First-principles data

Boltzmann equation in r²SCAN predicts that GaAlO3 (Pna21) has a wave-like tunneling fraction of the lattice thermal conductivity at room temperature from the Boltzmann transport equation with r2SCAN of 17.34 %, a ratio of largest to smallest principal lattice thermal conductivity at room temperature from the phonon Boltzmann equation at the r²SCAN level of 1.23, a smallest principal value of the lattice thermal conductivity tensor at room temperature from the Boltzmann transport equation with r²SCAN of 3.95 W m⁻¹ K⁻¹, an average phonon linewidth-to-frequency ratio at room temperature from the Boltzmann transport equation with r2SCAN of 1.73 % and an average lattice thermal conductivity at room temperature (r2SCAN) of 4.29 W m⁻¹ K⁻¹. Boltzmann equation in r²SCAN+rVV10 gives Ra2ZrS4 (I4/mmm) a wave-like tunneling fraction of the lattice thermal conductivity at room temperature from the Boltzmann transport equation with r2SCAN of 10.45 %, a ratio of largest to smallest principal lattice thermal conductivity at room temperature from the phonon Boltzmann equation at the r²SCAN level of 1.55, a smallest principal value of the lattice thermal conductivity tensor at room temperature from the Boltzmann transport equation with r²SCAN of 1.50 W m⁻¹ K⁻¹, an average phonon linewidth-to-frequency ratio at room temperature from the Boltzmann transport equation with r2SCAN of 5.06 % and a direction-averaged lattice thermal conductivity κ_L at room temperature from dispersion-corrected r2SCAN of 2.05 W m⁻¹ K⁻¹. Boltzmann equation in r²SCAN+rVV10 predicts that BiScS3 (R3c) has a wave-like tunneling fraction of the lattice thermal conductivity at room temperature from the Boltzmann transport equation with r2SCAN of 13.93 %, a ratio of largest to smallest principal lattice thermal conductivity at room temperature from the phonon Boltzmann equation at the r²SCAN level of 1.24, a smallest principal value of the lattice thermal conductivity tensor at room temperature from the Boltzmann transport equation with r²SCAN of 2.40 W m⁻¹ K⁻¹, an average phonon linewidth-to-frequency ratio at room temperature from the Boltzmann transport equation with r2SCAN of 3.43 % and an average κ_L at room temperature (BTE, r2SCAN) of 2.59 W m⁻¹ K⁻¹. Boltzmann equation in r²SCAN+rVV10 predicts that Sr2AsBr (R-3m) has a wave-like tunneling fraction of the lattice thermal conductivity at room temperature from the Boltzmann transport equation with r2SCAN of 3.36 %, a lattice thermal conductivity anisotropy κ_max/κ_min at room temperature (dispersion-corrected r2SCAN) of 1.69, a lattice thermal conductivity along the least conductive direction at room temperature (dispersion-corrected r2SCAN) of 1.46 W m⁻¹ K⁻¹, a mean phonon Γ/ω (r2SCAN+vdW, 300 K) of 2.0 % and an average κ_L at room temperature (BTE, r2SCAN) of 2.13 W m⁻¹ K⁻¹.